Calculated properties

zinc-blende GaAs, carbon interstitial defect, charge state +1, C_2v symmetry | RPBE at r2SCAN's lattice | bond length r(C–Ga) at the defect centre (64-site cell, one-point Brillouin-zone sampling): 1.898 Å